Calculated properties

NaO (P6_3/mmc) by PBEsol+D3(BJ) → CBM effective mass 0.77 m₀
HgZn4S2Te3 (Cm), -2.25% biaxial strain in the (001) plane by r2SCAN → CBM effective mass 0.12 m₀
CsBaP (P4/nmm) by r²SCAN+D4 → CBM effective mass 0.35 m₀
1T-PtS2 (P-3m1), +4.5% shear strain between [11-20] and [0001] by r²SCAN+D3(BJ) (remark: doubtful) → CBM effective mass 0.29 m₀
SiC (P3m1), +1% uniaxial strain along [1-100] by PBEsol+D3(BJ) → CBM effective mass 0.35 m₀; vs observed: unstrained SiC (α, P63mc): electron mass = 0.6 m_e (averaged effective mass)
C8H10N2O6 (P1), at 1.5 GPa by HSE06+D3 → CBM effective mass 3.73 m₀
AgAlO2 (P6_3/mmc) by r2SCAN → CBM effective mass 0.52 m₀
C14H12O8S4 (P-1), at 1.5 GPa by HSE06+D3(BJ) (remark: doubtful) → CBM effective mass 3.26 m₀
Ge2H6O2S (Cmcm), -2.25% uniaxial strain along [010] by TPSS → CBM effective mass 0.82 m₀
monoclinic ZrO2, +4.5% shear strain between [010] and [100] by r2SCAN → CBM effective mass 1.77 m₀
PbSnMgTe3 (C2/m), C2 order with 57% unlike pairs by mBJ → CBM effective mass 0.28 m₀
MgPbP2 (I-42d), +2.4% uniaxial strain along [001] by PBEsol → CBM effective mass 0.05 m₀
LiCdInSe3 (Cm), +1% biaxial strain in the (010) plane by PBEsol → CBM effective mass 0.14 m₀
MgHgS2 (P3m1) by HSEsol → CBM effective mass 0.16 m₀
InSbS2 (R3m) by r²SCAN+rVV10 → CBM effective mass 0.29 m₀
Y2STeH2 (P-3m1) by WC (remark: doubtful) → CBM effective mass 0.27 m₀
MgCu2SiSSe3 (Cm), -1.6% biaxial strain in the (001) plane by WC → CBM effective mass 0.16 m₀
Mg5SSe4 (Immm) by PBEsol (remark: doubtful) → CBM effective mass 0.29 m₀
Li2CdSiS3Te (Cm) by MVS → CBM effective mass 0.31 m₀
pyrite-type PtN2, +1.6% biaxial strain in the (001) plane by WC (remark: doubtful) → CBM effective mass 0.64 m₀
CO2 phase III, at 4 GPa by mBJ → CBM effective mass 1.54 m₀
GeBr4 (C2/c), at 8 GPa by HSE06+D3 → CBM effective mass 0.97 m₀
C4MnNS5 (C2/c) by rVV10 → CBM effective mass 2.04 m₀
SrHgGeSe4 (Ama2) by GLLB-SC → CBM effective mass 0.49 m₀